Computed values

| Compound | Space group | System | Method | Result |
|---|---|---|---|---|
| Zr3O3N2 | Cmc21 | evaluated at temperature T = 600 K | r2SCAN meta-GGA | wavenumber below which vibrational modes carry 50% of the heat current 72 cm^-1; wavenumber below which vibrational modes carry 90% of the heat current 244 cm^-1 |
| thallium titanium fluoride Tl2TiF6 | P-3m1 | - | r2SCAN meta-GGA | electron Fröhlich coupling constant 18.8; averaged LO-phonon energy ELO 29 meV |
| Ag2ZrTeO6 | R-3 | conduction-band electrons | HSE06 + SOC | thermopower at 900 K for a doping level of 1e+18 cm⁻³ -617 μV/K; thermopower at 900 K for a doping level of 1e+19 cm⁻³ -421 μV/K; thermopower at 900 K for a doping level of 1e+20 cm⁻³ -245 μV/K; thermopower at 900 K for a doping level of 1e+21 cm⁻³ -103 μV/K |
| Sr2TeS | R-3m | electrons | HSE06 + SOC | thermopower at 900 K for a doping level of 1e+18 cm⁻³ -630 μV/K; thermopower at 900 K for a doping level of 1e+19 cm⁻³ -432 μV/K; thermopower at 900 K for a doping level of 1e+20 cm⁻³ -239 μV/K; thermopower at 900 K for a doping level of 1e+21 cm⁻³ -85 μV/K |
| cobalt vanadium oxide CoVO3 | P-1 | evaluated at temperature T = 300 K | r2SCAN+U | size of cubic forces relative to harmonic forces in per cent for classical thermal motion 15; percent of heat-carrying phonon scattering due to four-phonon processes 6; 100 × κC/(κP + κC) 4 |
| SrAl2SiO3N2 | P212121 | - | r2SCAN meta-GGA | calculated band-gap energy 4.46 eV |
| ZnMnCr4Se8 | F-43m | - | r2SCAN and HSE06 | electronic dielectric constant 8.83; ε0 − ε∞ 2.18; refractive index (RI) 2.97; optical birefringence 0.000; below-gap reflectance 0.246; optical polarizability 51.4 Å³ per formula unit |
| demicheleite-(Br) (bismuth sulfobromide) | Pnma | - | r2SCAN+rVV10 and r2SCAN | frequency of the most intense IR-active phonon 55 cm^-1; band strength A of the most intense IR absorption 294 km/mol; sum of infrared (IR) band intensities 935 km/mol; max. polar LO freq. 304 cm^-1 |